Relaxed structures from a DFT study of an adlayer of acac on Rh(100)

They can include metastable forms and reference structures, such as a clean host or a free molecule. Learned potentials proposed many of the starting structures, and made any amorphous part.

A slab (C30H42O12Rh125), relaxed in rev-vdW-DF2 with the first 75 atoms held:
209
Lattice="13.4753 0 0 0 13.4753 0 0 0 27.5" pbc="T T F"
Rh 0 0 6
Rh 2.695 0 6
Rh 5.39 0 6
Rh 8.085 0 6
Rh 10.78 0 6
Rh 0 2.695 6
Rh 2.695 2.695 6
Rh 5.39 2.695 6
Rh 8.085 2.695 6
Rh 10.78 2.695 6
Rh 0 5.39 6
Rh 2.695 5.39 6
Rh 5.39 5.39 6
Rh 8.085 5.39 6
Rh 10.78 5.39 6
Rh 0 8.085 6
Rh 2.695 8.085 6
Rh 5.39 8.085 6
Rh 8.085 8.085 6
Rh 10.78 8.085 6
Rh 0 10.78 6
Rh 2.695 10.78 6
Rh 5.39 10.78 6
Rh 8.085 10.78 6
Rh 10.78 10.78 6
Rh 1.348 1.348 7.906
Rh 4.043 1.348 7.906
Rh 6.738 1.348 7.906
Rh 9.433 1.348 7.906
Rh 12.128 1.348 7.906
Rh 1.348 4.043 7.906
Rh 4.043 4.043 7.906
Rh 6.738 4.043 7.906
Rh 9.433 4.043 7.906
Rh 12.128 4.043 7.906
Rh 1.348 6.738 7.906
Rh 4.043 6.738 7.906
Rh 6.738 6.738 7.906
Rh 9.433 6.738 7.906
Rh 12.128 6.738 7.906
Rh 1.348 9.433 7.906
Rh 4.043 9.433 7.906
Rh 6.738 9.433 7.906
Rh 9.433 9.433 7.906
Rh 12.128 9.433 7.906
Rh 1.348 12.128 7.906
Rh 4.043 12.128 7.906
Rh 6.738 12.128 7.906
Rh 9.433 12.128 7.906
Rh 12.128 12.128 7.906
Rh 0 0 9.811
Rh 2.695 0 9.811
Rh 5.39 0 9.811
Rh 8.085 0 9.811
Rh 10.78 0 9.811
Rh 0 2.695 9.811
Rh 2.695 2.695 9.811
Rh 5.39 2.695 9.811
Rh 8.085 2.695 9.811
Rh 10.78 2.695 9.811
Rh 0 5.39 9.811
Rh 2.695 5.39 9.811
Rh 5.39 5.39 9.811
Rh 8.085 5.39 9.811
Rh 10.78 5.39 9.811
Rh 0 8.085 9.811
Rh 2.695 8.085 9.811
Rh 5.39 8.085 9.811
Rh 8.085 8.085 9.811
Rh 10.78 8.085 9.811
Rh 0 10.78 9.811
Rh 2.695 10.78 9.811
Rh 5.39 10.78 9.811
Rh 8.085 10.78 9.811
Rh 10.78 10.78 9.811
Rh 1.369 1.341 11.712
Rh 9.417 1.327 11.721
Rh 12.162 1.34 11.725
Rh 4.063 1.369 11.734
Rh 1.37 4.035 11.702
Rh 6.725 4.031 11.732
Rh 12.136 4.029 11.69
Rh 9.441 4.061 11.698
Rh 4.074 6.747 11.723
Rh 6.759 6.698 11.731
Rh 9.421 6.739 11.69
Rh 12.091 6.723 11.722
Rh 1.349 6.752 11.702
Rh 1.322 9.424 11.734
Rh 4.025 9.426 11.738
Rh 6.738 9.431 11.714
Rh 9.437 9.423 11.72
Rh 12.133 9.441 11.713
Rh 1.337 12.116 11.733
Rh 9.434 12.131 11.72
Rh 12.123 12.162 11.74
Rh 6.74 1.347 11.763
Rh 4.037 4.068 11.785
Rh 6.754 12.098 11.785
Rh 4.078 12.152 11.788
Rh 10.816 2.705 13.471
Rh 13.473 5.374 13.459
Rh 2.684 10.774 13.526
Rh 5.382 0.034 13.647
Rh 10.776 0.032 13.62
Rh 8.193 2.721 13.639
Rh 13.472 2.716 13.578
Rh 5.388 2.762 13.629
Rh 2.675 5.383 13.588
Rh 5.389 5.419 13.627
Rh 8.101 5.366 13.569
Rh 8.082 8.04 13.554
Rh 2.702 8.127 13.587
Rh 5.349 8.106 13.65
Rh 10.668 8.066 13.551
Rh 5.393 10.798 13.633
Rh 8.124 10.752 13.621
Rh 10.782 10.829 13.555
Rh 13.473 10.753 13.608
Rh 2.68 13.452 13.635
Rh 8.139 13.47 13.629
Rh 13.464 13.458 13.59
Rh 2.669 2.737 13.659
Rh 0.081 8.064 13.712
Rh 10.888 5.463 13.825
H 6.756 1.222 14.893
H 10.947 9.692 15.036
O 11.941 7.808 15.107
O 9.309 4.83 15.19
O 2.206 6.733 15.158
C 9.227 3.449 15.419
C 13.357 5.97 15.431
C 0.902 7.082 15.448
C 6.571 7.983 15.422
O 0.472 0.008 15.545
C 2.478 1.363 15.504
C 10.629 2.872 15.504
C 11.956 6.462 15.498
C 1.796 0.067 15.617
O 0.467 2.736 15.551
C 5.37 8.874 15.637
O 5.539 10.191 15.566
O 10.725 0.459 15.718
C 6.101 0.706 15.682
C 1.79 2.656 15.664
O 5.236 2.847 15.723
O 5.806 5.725 15.701
H 7.478 8.574 15.662
O 8.541 10.277 15.695
C 10.858 10.63 15.722
O 13.206 10.76 15.663
O 8.01 12.887 15.735
H 3.474 1.343 15.934
H 11.316 3.64 15.893
H 0.1 5.062 16.015
C 6.525 6.684 16.092
C 10.902 1.602 16.201
H 2.06 11.496 16.235
C 12.122 10.949 16.303
C 6.904 13.163 16.289
C 5.483 1.78 16.381
H 1.403 8.955 16.441
C 9.586 10.513 16.373
H 3.539 12.496 16.403
H 7.343 3.606 16.485
H 1.996 4.647 16.479
H 3.434 9.094 16.49
C 2.444 12.492 16.503
C 8.335 3.157 16.614
H 3.48 3.682 16.577
H 4.034 7.415 16.572
C 0.864 8.023 16.646
C 4.322 8.47 16.643
C 2.389 3.64 16.651
H 10.187 6.741 16.698
H 8.237 2.071 16.758
C 11.189 6.305 16.799
H 13.31 8.286 16.913
H 11.089 5.255 17.101
H 8.27 6.006 17.083
H 6.569 11.339 17.279
H 12.602 1.912 17.387
C 7.316 6.49 17.354
H 8.801 3.584 17.525
H 1.344 7.511 17.501
C 6.521 12.41 17.528
C 11.53 1.704 17.562
H 11.732 6.843 17.597
H 13.153 12.227 17.633
H 2.174 12.687 17.56
H 2.101 3.325 17.674
H 4.715 8.681 17.656
C 12.316 11.519 17.683
C 5.244 1.836 17.868
H 7.533 7.444 17.852
C 9.403 10.503 17.87
H 5.505 12.645 17.863
H 6.778 5.812 18.031
H 11.436 0.763 18.113
H 11.112 2.541 18.14
H 8.443 10.024 18.101
H 11.426 12.031 18.057
H 4.421 1.166 18.165
H 4.981 2.862 18.152
H 9.366 11.534 18.255
H 7.233 12.617 18.342
H 6.141 1.524 18.423
H 10.216 9.974 18.384
H 12.585 10.712 18.386

A slab (C30H42O12Rh125), relaxed in rev-vdW-DF2 with the first 75 atoms held:
209
Lattice="13.4753 0 0 0 13.4753 0 0 0 27.5" pbc="T T F"
Rh 0 0 6
Rh 2.695 0 6
Rh 5.39 0 6
Rh 8.085 0 6
Rh 10.78 0 6
Rh 0 2.695 6
Rh 2.695 2.695 6
Rh 5.39 2.695 6
Rh 8.085 2.695 6
Rh 10.78 2.695 6
Rh 0 5.39 6
Rh 2.695 5.39 6
Rh 5.39 5.39 6
Rh 8.085 5.39 6
Rh 10.78 5.39 6
Rh 0 8.085 6
Rh 2.695 8.085 6
Rh 5.39 8.085 6
Rh 8.085 8.085 6
Rh 10.78 8.085 6
Rh 0 10.78 6
Rh 2.695 10.78 6
Rh 5.39 10.78 6
Rh 8.085 10.78 6
Rh 10.78 10.78 6
Rh 1.348 1.348 7.906
Rh 4.043 1.348 7.906
Rh 6.738 1.348 7.906
Rh 9.433 1.348 7.906
Rh 12.128 1.348 7.906
Rh 1.348 4.043 7.906
Rh 4.043 4.043 7.906
Rh 6.738 4.043 7.906
Rh 9.433 4.043 7.906
Rh 12.128 4.043 7.906
Rh 1.348 6.738 7.906
Rh 4.043 6.738 7.906
Rh 6.738 6.738 7.906
Rh 9.433 6.738 7.906
Rh 12.128 6.738 7.906
Rh 1.348 9.433 7.906
Rh 4.043 9.433 7.906
Rh 6.738 9.433 7.906
Rh 9.433 9.433 7.906
Rh 12.128 9.433 7.906
Rh 1.348 12.128 7.906
Rh 4.043 12.128 7.906
Rh 6.738 12.128 7.906
Rh 9.433 12.128 7.906
Rh 12.128 12.128 7.906
Rh 0 0 9.811
Rh 2.695 0 9.811
Rh 5.39 0 9.811
Rh 8.085 0 9.811
Rh 10.78 0 9.811
Rh 0 2.695 9.811
Rh 2.695 2.695 9.811
Rh 5.39 2.695 9.811
Rh 8.085 2.695 9.811
Rh 10.78 2.695 9.811
Rh 0 5.39 9.811
Rh 2.695 5.39 9.811
Rh 5.39 5.39 9.811
Rh 8.085 5.39 9.811
Rh 10.78 5.39 9.811
Rh 0 8.085 9.811
Rh 2.695 8.085 9.811
Rh 5.39 8.085 9.811
Rh 8.085 8.085 9.811
Rh 10.78 8.085 9.811
Rh 0 10.78 9.811
Rh 2.695 10.78 9.811
Rh 5.39 10.78 9.811
Rh 8.085 10.78 9.811
Rh 10.78 10.78 9.811
Rh 1.367 1.342 11.711
Rh 9.422 1.32 11.723
Rh 12.163 1.337 11.729
Rh 4.066 1.371 11.73
Rh 1.377 4.035 11.703
Rh 6.73 4.031 11.736
Rh 12.14 4.028 11.69
Rh 9.445 4.059 11.699
Rh 1.351 6.749 11.7
Rh 4.08 6.741 11.723
Rh 6.764 6.697 11.735
Rh 9.42 6.746 11.695
Rh 12.087 6.726 11.728
Rh 1.319 9.419 11.728
Rh 4.018 9.419 11.726
Rh 6.741 9.434 11.709
Rh 9.444 9.437 11.739
Rh 12.118 9.45 11.729
Rh 1.333 12.119 11.728
Rh 6.725 12.119 11.738
Rh 9.447 12.111 11.733
Rh 6.742 1.356 11.751
Rh 4.055 4.063 11.797
Rh 4.062 12.151 11.77
Rh 12.114 12.153 11.765
Rh 10.823 2.703 13.475
Rh 0.004 5.373 13.457
Rh 2.681 10.774 13.515
Rh 5.372 0.03 13.624
Rh 10.774 0.026 13.634
Rh 0.004 2.716 13.584
Rh 8.2 2.72 13.639
Rh 2.683 5.383 13.586
Rh 5.393 5.415 13.641
Rh 8.11 5.366 13.569
Rh 2.706 8.128 13.585
Rh 5.353 8.107 13.631
Rh 8.096 8.063 13.576
Rh 10.668 8.069 13.555
Rh 5.376 10.799 13.597
Rh 8.088 10.757 13.553
Rh 13.467 10.752 13.59
Rh 2.679 13.455 13.625
Rh 8.135 13.471 13.576
Rh 13.463 13.459 13.6
Rh 2.685 2.738 13.651
Rh 5.405 2.742 13.652
Rh 0.087 8.061 13.708
Rh 10.752 10.816 13.673
Rh 10.893 5.463 13.824
H 6.927 1.064 14.929
O 11.961 7.798 15.095
O 9.319 4.833 15.186
O 2.223 6.733 15.153
C 9.236 3.454 15.417
C 13.374 5.964 15.431
C 0.918 7.078 15.447
C 6.644 8.037 15.373
H 11.073 9.617 15.369
C 2.501 1.367 15.496
C 10.642 2.888 15.51
C 11.975 6.457 15.5
O 5.551 10.204 15.521
O 7.877 12.418 15.53
O 0.489 0.013 15.554
C 1.813 0.075 15.613
O 0.506 2.762 15.552
H 7.54 8.668 15.604
C 5.421 8.886 15.609
O 13.389 10.723 15.617
C 6.209 0.536 15.655
O 10.662 0.478 15.728
C 1.83 2.668 15.655
O 5.934 5.763 15.686
O 5.347 2.686 15.753
H 3.5 1.346 15.919
H 11.324 3.659 15.897
C 11.049 10.584 15.932
H 0.123 5.057 16.016
C 6.645 6.739 16.056
C 10.916 1.618 16.194
H 2.121 11.501 16.209
C 6.856 12.839 16.169
C 5.581 1.594 16.376
H 2.101 4.664 16.446
C 12.373 10.894 16.37
H 3.578 12.53 16.352
H 7.358 3.618 16.5
H 1.446 8.926 16.467
H 3.497 9.062 16.502
C 2.488 12.503 16.479
C 8.349 3.16 16.616
C 2.457 3.644 16.631
H 3.551 3.644 16.559
H 4.135 7.396 16.564
C 4.402 8.457 16.636
H 10.218 6.785 16.703
C 0.887 8.001 16.658
O 9.003 9.716 16.726
H 8.241 2.074 16.752
C 11.204 6.314 16.798
C 9.883 10.584 16.831
H 13.337 8.276 16.926
H 11.077 5.266 17.096
H 8.306 5.933 17.097
H 12.699 1.819 17.274
C 7.447 6.588 17.315
H 6.864 11.111 17.417
H 5.329 12.029 17.447
C 6.423 12.114 17.407
C 11.626 1.701 17.515
H 8.827 3.575 17.526
H 1.354 7.468 17.506
H 10.044 12.617 17.543
H 2.239 12.688 17.543
H 11.763 6.833 17.598
H 4.811 8.67 17.642
H 2.157 3.353 17.657
H 7.816 7.554 17.681
C 12.754 11.303 17.771
C 5.302 1.586 17.854
H 0.367 11.227 17.866
C 9.754 11.628 17.921
H 12.464 12.346 17.957
H 4.64 0.753 18.135
H 11.489 0.783 18.098
H 4.838 2.535 18.145
H 11.309 2.579 18.095
H 6.833 6.085 18.077
H 8.722 11.638 18.276
H 6.752 12.672 18.299
H 6.241 1.462 18.417
H 12.278 10.665 18.528
H 10.393 11.375 18.777

A slab (C30H42O12Rh125), relaxed in rev-vdW-DF2 with the first 75 atoms held:
209
Lattice="13.4753 0 0 0 13.4753 0 0 0 27.5" pbc="T T F"
Rh 0 0 6
Rh 2.695 0 6
Rh 5.39 0 6
Rh 8.085 0 6
Rh 10.78 0 6
Rh 0 2.695 6
Rh 2.695 2.695 6
Rh 5.39 2.695 6
Rh 8.085 2.695 6
Rh 10.78 2.695 6
Rh 0 5.39 6
Rh 2.695 5.39 6
Rh 5.39 5.39 6
Rh 8.085 5.39 6
Rh 10.78 5.39 6
Rh 0 8.085 6
Rh 2.695 8.085 6
Rh 5.39 8.085 6
Rh 8.085 8.085 6
Rh 10.78 8.085 6
Rh 0 10.78 6
Rh 2.695 10.78 6
Rh 5.39 10.78 6
Rh 8.085 10.78 6
Rh 10.78 10.78 6
Rh 1.348 1.348 7.906
Rh 4.043 1.348 7.906
Rh 6.738 1.348 7.906
Rh 9.433 1.348 7.906
Rh 12.128 1.348 7.906
Rh 1.348 4.043 7.906
Rh 4.043 4.043 7.906
Rh 6.738 4.043 7.906
Rh 9.433 4.043 7.906
Rh 12.128 4.043 7.906
Rh 1.348 6.738 7.906
Rh 4.043 6.738 7.906
Rh 6.738 6.738 7.906
Rh 9.433 6.738 7.906
Rh 12.128 6.738 7.906
Rh 1.348 9.433 7.906
Rh 4.043 9.433 7.906
Rh 6.738 9.433 7.906
Rh 9.433 9.433 7.906
Rh 12.128 9.433 7.906
Rh 1.348 12.128 7.906
Rh 4.043 12.128 7.906
Rh 6.738 12.128 7.906
Rh 9.433 12.128 7.906
Rh 12.128 12.128 7.906
Rh 0 0 9.811
Rh 2.695 0 9.811
Rh 5.39 0 9.811
Rh 8.085 0 9.811
Rh 10.78 0 9.811
Rh 0 2.695 9.811
Rh 2.695 2.695 9.811
Rh 5.39 2.695 9.811
Rh 8.085 2.695 9.811
Rh 10.78 2.695 9.811
Rh 0 5.39 9.811
Rh 2.695 5.39 9.811
Rh 5.39 5.39 9.811
Rh 8.085 5.39 9.811
Rh 10.78 5.39 9.811
Rh 0 8.085 9.811
Rh 2.695 8.085 9.811
Rh 5.39 8.085 9.811
Rh 8.085 8.085 9.811
Rh 10.78 8.085 9.811
Rh 0 10.78 9.811
Rh 2.695 10.78 9.811
Rh 5.39 10.78 9.811
Rh 8.085 10.78 9.811
Rh 10.78 10.78 9.811
Rh 1.369 1.347 11.712
Rh 9.412 1.319 11.715
Rh 12.161 1.338 11.72
Rh 4.06 1.376 11.736
Rh 1.365 4.035 11.707
Rh 6.717 4.029 11.731
Rh 12.128 4.028 11.688
Rh 9.434 4.056 11.696
Rh 1.356 6.745 11.69
Rh 4.074 6.748 11.727
Rh 6.764 6.699 11.735
Rh 9.426 6.741 11.711
Rh 12.084 6.722 11.714
Rh 4.028 9.428 11.738
Rh 6.744 9.43 11.717
Rh 9.447 9.407 11.745
Rh 12.123 9.436 11.721
Rh 1.338 9.45 11.705
Rh 1.339 12.128 11.73
Rh 9.434 12.123 11.72
Rh 12.125 12.16 11.737
Rh 6.735 1.345 11.761
Rh 4.029 4.078 11.802
Rh 6.753 12.096 11.785
Rh 4.079 12.157 11.789
Rh 13.447 5.392 13.45
Rh 10.804 2.687 13.459
Rh 2.681 10.78 13.524
Rh 5.38 0.035 13.648
Rh 10.774 0.019 13.612
Rh 8.179 2.712 13.634
Rh 13.463 2.714 13.578
Rh 5.382 2.764 13.635
Rh 2.654 5.414 13.607
Rh 5.385 5.424 13.639
Rh 8.094 5.366 13.565
Rh 8.084 8.042 13.561
Rh 10.785 8.047 13.603
Rh 0.053 8.055 13.571
Rh 2.69 8.136 13.584
Rh 5.34 8.108 13.647
Rh -0.001 10.754 13.607
Rh 5.391 10.801 13.637
Rh 8.126 10.752 13.62
Rh 10.785 10.826 13.558
Rh 2.678 13.463 13.637
Rh 8.135 13.469 13.627
Rh 13.462 13.466 13.587
Rh 2.659 2.75 13.666
Rh 10.867 5.382 13.828
H 6.746 1.217 14.897
H 11.014 9.682 15.03
O 9.284 4.801 15.181
O 2.083 6.827 15.151
C 9.187 3.421 15.42
C 13.263 6.055 15.403
C 0.759 7.192 15.398
C 6.575 8.02 15.416
O 0.462 0.034 15.542
C 2.461 1.395 15.512
C 10.58 2.823 15.487
O 11.327 7.552 15.514
C 1.786 0.096 15.618
O 0.446 2.764 15.556
C 5.339 8.86 15.631
O 5.469 10.183 15.573
O 10.717 0.414 15.709
C 6.093 0.697 15.685
C 1.769 2.685 15.669
O 5.226 2.838 15.731
O 5.916 5.729 15.714
C 11.827 6.323 15.707
H 7.453 8.652 15.654
O 8.558 10.27 15.685
C 10.876 10.626 15.712
O 13.215 10.828 15.653
O 8.005 12.882 15.727
H 3.457 1.379 15.943
H 11.275 3.581 15.868
H 0.146 5.14 15.904
C 6.609 6.717 16.076
C 10.849 1.559 16.197
H 2.063 11.524 16.233
C 12.127 10.984 16.296
C 6.9 13.153 16.286
C 5.472 1.768 16.386
H 1.99 4.691 16.448
H 1.252 9.064 16.396
C 9.607 10.481 16.365
H 3.531 12.535 16.412
H 7.315 3.606 16.496
H 3.378 8.98 16.461
C 2.436 12.523 16.505
C 8.303 3.147 16.623
C 2.369 3.681 16.644
H 3.461 3.707 16.581
H 4.068 7.339 16.556
C 0.679 8.147 16.576
C 4.299 8.408 16.625
H 8.194 2.063 16.775
H 13.111 8.423 16.774
C 11.36 5.746 17.037
H 10.271 5.628 17.073
H 8.497 6.856 17.061
H 11.848 4.791 17.271
C 7.453 6.611 17.315
H 6.592 11.323 17.276
H 12.507 1.888 17.438
H 8.781 3.575 17.527
H 1.093 7.631 17.463
C 6.53 12.393 17.525
C 11.431 1.676 17.578
H 4.668 8.643 17.643
H 13.093 12.323 17.612
H 2.156 12.713 17.561
H 2.066 3.391 17.669
H 7.403 5.606 17.747
C 12.31 11.557 17.675
H 11.663 6.469 17.817
C 5.226 1.816 17.871
C 9.429 10.419 17.861
H 5.512 12.615 17.864
H 11.324 0.737 18.133
H 10.989 2.513 18.136
H 7.112 7.356 18.053
H 8.492 9.89 18.078
H 11.395 11.998 18.077
H 4.413 1.131 18.163
H 4.946 2.836 18.158
H 9.346 11.435 18.276
H 7.243 12.609 18.336
H 6.125 1.515 18.428
H 10.267 9.911 18.356
H 12.655 10.763 18.36

A slab (C35H49O14Rh125), relaxed in rev-vdW-DF2 with the first 75 atoms held:
223
Lattice="13.4753 0 0 0 13.4753 0 0 0 27.5" pbc="T T F"
Rh 0 0 6
Rh 2.695 0 6
Rh 5.39 0 6
Rh 8.085 0 6
Rh 10.78 0 6
Rh 0 2.695 6
Rh 2.695 2.695 6
Rh 5.39 2.695 6
Rh 8.085 2.695 6
Rh 10.78 2.695 6
Rh 0 5.39 6
Rh 2.695 5.39 6
Rh 5.39 5.39 6
Rh 8.085 5.39 6
Rh 10.78 5.39 6
Rh 0 8.085 6
Rh 2.695 8.085 6
Rh 5.39 8.085 6
Rh 8.085 8.085 6
Rh 10.78 8.085 6
Rh 0 10.78 6
Rh 2.695 10.78 6
Rh 5.39 10.78 6
Rh 8.085 10.78 6
Rh 10.78 10.78 6
Rh 1.348 1.348 7.906
Rh 4.043 1.348 7.906
Rh 6.738 1.348 7.906
Rh 9.433 1.348 7.906
Rh 12.128 1.348 7.906
Rh 1.348 4.043 7.906
Rh 4.043 4.043 7.906
Rh 6.738 4.043 7.906
Rh 9.433 4.043 7.906
Rh 12.128 4.043 7.906
Rh 1.348 6.738 7.906
Rh 4.043 6.738 7.906
Rh 6.738 6.738 7.906
Rh 9.433 6.738 7.906
Rh 12.128 6.738 7.906
Rh 1.348 9.433 7.906
Rh 4.043 9.433 7.906
Rh 6.738 9.433 7.906
Rh 9.433 9.433 7.906
Rh 12.128 9.433 7.906
Rh 1.348 12.128 7.906
Rh 4.043 12.128 7.906
Rh 6.738 12.128 7.906
Rh 9.433 12.128 7.906
Rh 12.128 12.128 7.906
Rh 0 0 9.811
Rh 2.695 0 9.811
Rh 5.39 0 9.811
Rh 8.085 0 9.811
Rh 10.78 0 9.811
Rh 0 2.695 9.811
Rh 2.695 2.695 9.811
Rh 5.39 2.695 9.811
Rh 8.085 2.695 9.811
Rh 10.78 2.695 9.811
Rh 0 5.39 9.811
Rh 2.695 5.39 9.811
Rh 5.39 5.39 9.811
Rh 8.085 5.39 9.811
Rh 10.78 5.39 9.811
Rh 0 8.085 9.811
Rh 2.695 8.085 9.811
Rh 5.39 8.085 9.811
Rh 8.085 8.085 9.811
Rh 10.78 8.085 9.811
Rh 0 10.78 9.811
Rh 2.695 10.78 9.811
Rh 5.39 10.78 9.811
Rh 8.085 10.78 9.811
Rh 10.78 10.78 9.811
Rh 6.734 1.343 11.714
Rh 1.401 1.369 11.733
Rh 9.471 1.373 11.745
Rh 12.117 1.377 11.72
Rh 4.053 4.016 11.748
Rh 6.727 4.029 11.73
Rh 12.136 4.04 11.716
Rh 9.41 4.063 11.742
Rh 4.006 6.741 11.707
Rh 6.727 6.724 11.701
Rh 9.417 6.746 11.744
Rh 1.35 6.765 11.745
Rh 12.108 6.754 11.728
Rh 4.017 9.441 11.692
Rh 6.748 9.427 11.699
Rh 12.12 9.42 11.701
Rh 1.383 12.119 11.707
Rh 4.061 12.133 11.722
Rh 6.755 12.107 11.712
Rh 9.419 12.119 11.733
Rh 12.108 12.12 11.7
Rh 4.059 1.333 11.761
Rh 1.369 4.043 11.773
Rh 1.309 9.437 11.758
Rh 9.475 9.418 11.788
Rh 0.036 0.029 13.472
Rh 8.099 0.014 13.527
Rh 5.373 8.085 13.479
Rh 5.353 10.753 13.523
Rh 8.127 2.641 13.602
Rh 0.028 2.684 13.604
Rh 10.778 2.715 13.624
Rh 0.002 5.38 13.571
Rh 2.689 5.392 13.609
Rh 5.345 5.372 13.564
Rh 8.039 5.402 13.621
Rh 10.752 5.407 13.567
Rh 8.034 8.025 13.577
Rh 0.018 8.091 13.591
Rh 2.704 8.122 13.615
Rh 0.025 10.81 13.557
Rh 8.038 10.822 13.621
Rh 10.845 10.793 13.615
Rh 10.877 13.448 13.641
Rh 2.705 13.464 13.624
Rh 5.394 13.463 13.597
Rh 2.653 2.709 13.652
Rh 5.429 2.671 13.652
Rh 2.658 10.789 13.694
Rh 10.631 8.132 13.883
H 5.381 6.645 14.937
O 9.456 10.504 15.1
O 12.165 11.307 15.149
O 12.265 7.73 15.297
O 6.8 10.373 15.345
C 11.888 12.648 15.422
C 7.841 0.453 15.541
O 6.371 2.449 15.507
O 3.497 2.521 15.523
O 10.918 3.525 15.486
C 12.558 5.297 15.467
C 9.604 9.19 15.527
C 13.175 13.411 15.487
C 7.602 1.961 15.597
C 11.127 4.84 15.579
O 2.923 5.783 15.62
C 8.292 8.483 15.634
O 2.886 8.624 15.596
C 3.493 10.965 15.618
O 13.294 2.315 15.683
O 7.589 5.392 15.66
C 5.264 5.688 15.693
C 12.927 6.665 15.737
C 2.504 9.899 15.717
O 5.625 13.07 15.667
C 7.055 9.196 15.839
H 4.535 10.641 15.765
O 2.739 13.234 15.784
H 0.49 12.761 15.897
H 8.803 0.253 16.014
H 13.199 4.579 15.999
H 0.396 9.557 16.103
C 6.792 13.13 16.144
C 13.216 1.206 16.241
H 8.36 7.553 16.206
C 6.503 5.419 16.333
C 3.975 5.785 16.324
C 3.192 12.215 16.343
H 1.497 3.802 16.421
H 10.013 12.205 16.386
H 1.332 7.419 16.513
H 5.045 8.65 16.474
C 1.248 10.1 16.531
H 8.472 3.652 16.618
H 0.971 11.156 16.622
C 10.933 12.759 16.598
H 9.463 2.194 16.698
C 8.435 2.569 16.708
H 9.334 5.408 16.662
H 11.395 9.654 16.672
H 10.71 0.334 16.831
C 3.218 2.68 16.784
C 10.418 5.482 16.752
H 10.7 6.534 16.834
C 10.401 9.221 16.829
C 0.408 6.938 16.859
C 6.07 8.719 16.873
H 4.887 1.399 17.101
C 2.106 3.379 17.22
H 6.369 7.754 17.291
H 10.5 8.23 17.28
H 0.632 6.01 17.395
H 7.996 11.842 17.355
H 1.429 9.701 17.548
H 9.845 9.861 17.541
H 11.398 12.294 17.489
C 7.082 12.449 17.452
H 13.373 7.629 17.552
C 13.276 1.161 17.737
C 4.236 2.04 17.701
H 7.96 2.299 17.672
H 10.758 4.959 17.665
H 6.066 9.461 17.693
C 6.678 5.161 17.812
C 3.76 6.021 17.798
H 6.251 11.805 17.761
C 3.352 12.214 17.841
H 0.873 1.134 18
H 2.692 6.162 17.984
H 12.799 0.263 18.146
H 6.231 4.193 18.082
H 7.745 5.121 18.053
H 4.304 6.922 18.122
H 4.264 12.764 18.108
H 12.858 2.078 18.172
H 4.86 2.803 18.19
H 3.427 11.191 18.235
H 7.276 13.21 18.228
H 2.503 12.731 18.312
H 4.109 5.177 18.404
H 6.205 5.931 18.432
H 3.754 1.461 18.497
C 1.611 3.646 18.538
O 0.532 4.267 18.685
C 2.319 3.195 19.811
H 3.387 3.451 19.827
H 2.246 2.102 19.936
H 1.814 3.672 20.659
